## Ti2VW (space group Fm-3m)
r2SCAN+rVV10 results
volumetric mass density: 8.70 g/cc
decomposition energy (negative if stable): 79 meV per atom
cohesion energy: 5.75 eV/atom
D(EF): 1.15 per eV per atom

## yttrium beryllium boride YBe2B13 (space group #12)
r2SCAN+rVV10 results
volumetric mass density: 3.25 g/cc
cohesion energy: 6.09 eV/atom
D(EF): 0.007 per eV per atom

## strontium zinc gallium oxide SrZnGaO (space group #129)
r2SCAN results
volumetric mass density: 5.58 g/cc
decomposition energy (negative if stable): 127 meV per atom
cohesion energy: 3.62 eV/atom
D(EF): 0.13 per eV per atom

## potassium bismuth sulfide K3BiS4 (space group #217)
r2SCAN+rVV10 results
volumetric mass density: 3.34 g/cc
decomposition energy (negative if stable): 113 meV per atom
cohesion energy: 3.12 eV/atom

## La23Ti intermetallic (space group #193)
r2SCAN results
volumetric mass density: 6.09 g/cc
cohesion energy: 3.93 eV/atom
D(EF): 1.218 per eV per atom

## ordered Hf0.25Zr0.75C (space group #65)
r2SCAN results
volumetric mass density: 8.03 g/cc
decomposition energy (negative if stable): 2 meV per atom
cohesion energy: 7.76 eV/atom
D(EF): 0.12 per eV per atom

## CoTe3 (space group P21/c)
r2SCAN+rVV10 results
volumetric mass density: 7.68 g/cc
decomposition energy (negative if stable): 41 meV per atom
cohesion energy: 3.23 eV/atom
D(EF): 0.39 per eV per atom

## AgCuSb2S4 (space group Pmc21)
r2SCAN+D4 results
volumetric mass density: 5.16 g/cc
decomposition energy (negative if stable): 12 meV per atom

## NaZn2BeGaSe5 (space group #19)
r2SCAN results
volumetric mass density: 4.79 g/cc
decomposition energy (negative if stable): 52 meV per atom
cohesion energy: 3.21 eV/atom

## lithium calcium magnesium fluoride LiCa7Mg16F48 (space group #3)
r2SCAN0 results
volumetric mass density: 2.88 g/cc
decomposition energy (negative if stable): 61 meV per atom

## Y5Hf3N8 (space group R-3m)
r2SCAN results
volumetric mass density: 8.54 g/cc
decomposition energy (negative if stable): 7 meV per atom
cohesion energy: 6.85 eV/atom
D(EF): 0.20 per eV per atom

## ordered In0.125Ga0.875Sb (space group #216)
r2SCAN+rVV10 results
volumetric mass density: 5.61 g/cc
decomposition energy (negative if stable): 10 meV per atom
cohesion energy: 3.08 eV/atom

## SrLa3Sb4 (space group Cmmm)
r2SCAN+rVV10 results
volumetric mass density: 5.81 g/cc
decomposition energy (negative if stable): 66 meV per atom
cohesion energy: 4.59 eV/atom
D(EF): 0.61 per eV per atom

## FeNi24Ga7 (space group Pm-3m)
r2SCAN results
volumetric mass density: 9.17 g/cc
decomposition energy (negative if stable): 1 meV per atom
cohesion energy: 4.52 eV/atom
D(EF): 0.49 per eV per atom

## potassium gallium selenide KGaSe2 (space group #15)
r2SCAN+rVV10 results
volumetric mass density: 3.96 g/cc
decomposition energy (negative if stable): -95 meV per atom
cohesion energy: 3.47 eV/atom

## InSi32Sb8 (space group #166)
r2SCAN results
volumetric mass density: 3.29 g/cc
decomposition energy (negative if stable): 89 meV per atom
cohesion energy: 4.12 eV/atom
D(EF): 0.15 per eV per atom

## cesium scandium sulfide Cs2Sc6S9 (space group #189), without spin polarization
r2SCAN+rVV10 results
volumetric mass density: 3.37 g/cc
cohesion energy: 5.31 eV/atom
D(EF): 0.287 per eV per atom

## Ba9Ni4Sn5O27 (space group R-3m)
r2SCAN results
volumetric mass density: 6.48 g/cc
decomposition energy (negative if stable): 39 meV per atom
cohesion energy: 5.09 eV/atom

## FeAl(PO4)2 (space group #5)
r2SCAN+U results
volumetric mass density: 2.50 g/cc
decomposition energy (negative if stable): 18 meV per atom

## Ti2Mo2GeC3 (space group #194)
r2SCAN results
volumetric mass density: 7.16 g/cc
cohesion energy: 6.48 eV/atom
D(EF): 0.443 per eV per atom

## nickel zinc arsenide Ni6Zn5As2 (space group #166)
r2SCAN results
volumetric mass density: 8.33 g/cc
cohesion energy: 3.35 eV/atom
D(EF): 0.552 per eV per atom

## Na14Cd3Sb4O20 (space group #2)
r2SCAN results
volumetric mass density: 4.82 g/cc
decomposition energy (negative if stable): 23 meV per atom
cohesion energy: 3.79 eV/atom

## SrO (strontium oxide) (space group #221)
r2SCAN results
volumetric mass density: 5.76 g/cc
decomposition energy (negative if stable): 381 meV per atom
cohesion energy: 4.91 eV/atom
experiment: SrO (Fm-3m): cohesive energy 5.2 eV per atom (atomization enthalpy at 298 K, from measured heats, thermochemical cycle); SrO (cubic, Fm-3m): density 4.99 g/cm³ (single crystal, 300 K)

## ordered CaHf0.5Ti0.5O3 (space group #146)
r2SCAN+U results
volumetric mass density: 5.22 g/cc
decomposition energy (negative if stable): 46 meV per atom